- PuGa3 (Pm-3m): r2SCAN meta-GGA volume 19.0 Å³/atom
- CrPd (P4/mmm): PET-OMat-S (machine-learned potential) compression modulus 151 GPa
- Fe2Ni3Cu (P4/mmm): SevenNet-0 (machine-learned potential) stiffness matrix element C44 54.91 GPa, Poisson's ratio (Voigt–Reuss–Hill average) 0.376, longitudinal acoustic velocity (polycrystalline average) 4.813 km s⁻¹, v_t (polycrystal) 2.145 km s⁻¹, elastic Debye temperature θ_D 319.9 K
- Nb3WMo4 (P4/mmm): r2SCAN meta-GGA compression modulus 241 GPa
- zinc oxide, (10-10) biaxial strain, ε = -1.2%: r2SCAN meta-GGA direction-averaged hole mass m_h (harmonic mean) 0.577 m0, E_strain 1.836 meV per atom, average of the two in-plane principal stresses (tension taken as positive) -2.278 GPa; vs experiment: unstrained ZnO (wurtzite, P63mc): hole mass 0.59 m_e (single value)
- NpFe2Si2 (I4/mmm): PBEsol+SOC mean density of states in a window of roughly ±0.2 eV centred on E_F 1.622 states/eV per atom, maximum spin magnetic moment on a single atom 2.550 μB, largest absolute orbital contribution to an atom's magnetic moment 2.929 μB
- La3AgO6 (P2/m): SevenNet-0+D3(BJ) (machine-learned potential) compression modulus 97 GPa
- Mo3Ru3AgAl (Pmm2): MACE-MPA-0 (machine-learned potential) formation enthalpy 0.14 eV atom⁻¹
- SiGeO4 (I-4): HSEsol computed smallest direct gap 6.786 eV
- CoPtNi6Si8 (Pm), -1% biaxial strain in the (001) plane: r2SCAN meta-GGA computed E_gap 0.00 eV
- Ca4RhAl3 (Pmm2), cell parameters taken from Ca4RhGa3: r2SCAN meta-GGA mean density of states in a window of roughly ±0.2 eV centred on E_F 0.558 states/eV per atom
- Cd4ZnSTeSe3 (C2), ε_[010] = +2.4%, uniaxial: DFT (PBEsol) E_strain 1.426 meV per atom, uniaxial stress σ (positive in tension) 0.749 GPa
- WCrNi (Imma): DFT (PBEsol) mean density of states in a window of roughly ±0.2 eV centred on E_F 1.126 states/eV per atom
- Mg2ZnHg3O6 (C2/m): DFT (PBEsol) formation enthalpy -1.34 eV atom⁻¹
- GeCl3F3Si (C2/m), pressure: 4 GPa: LC-ωPBE computed E_gap 11.92 eV
- Sc6Sn2C (P-3m1): SevenNet-0 (machine-learned potential) Voigt–Reuss–Hill shear modulus 17.58 GPa, Young's modulus E in the Hill approximation 48.79 GPa, stiffness matrix element C11 106.0 GPa, stiffness matrix element C12 61.76 GPa, stiffness matrix element C13 57.84 GPa, stiffness matrix element C33 90.26 GPa